Calculated properties

PET-OMAD-S+D3(BJ) (machine-learned potential) run on tetragonal LaVO4, +1% [001] uniaxial strain finished: κ_l,avg (300 K) = 3.472 W m-1 K-1, κ_lat ⊥ c at 300 K = 2.831 W m-1 K-1, lattice thermal conductivity in the c direction at 300 K = 4.754 W m-1 K-1, orientation-averaged phonon thermal conductivity at 300 K for isotopically pure material = 3.475 W m-1 K-1